| formula | space group | case | method | result |
|---|---|---|---|---|
| monoclinic Al3Cu2Ni | P2/m, monoclinic | neutral vacant Ni site, periodic cell with 24 atoms | r2SCAN meta-GGA | density of states within about 0.4 eV of the Fermi level 0.197 states/eV per atom |
| InAlO3 | C2/m | (001) surface, 17.6 Å film | DFT (PBE) | electron affinity 5.3 eV |